Simulation summary

r²SCAN+rVV10 predicts that a shorted capacitor of tetragonal (P4mm) KNbO3 (001) between V(001) electrodes (17 cation planes thick, ending in KO, bcc V strained to fit the film, started as one domain, polarity named as it started, planes counted from the interface that the polarization points away from) (remark: not checked against measurements; the electrode is strained by up to 5.8%; the film split into two opposed domains, so its polarization and field are only means) has a mean QTAIM charge of the cations in cation plane 13 of 0.83 e, a mean QTAIM charge of the cations in cation plane 14 of 2.82 e, a mean QTAIM charge of the cations in cation plane 15 of 0.83 e, a mean QTAIM charge of the cations in cation plane 16 of 2.78 e and a mean QTAIM charge of the cations in cation plane 17 of 0.78 e.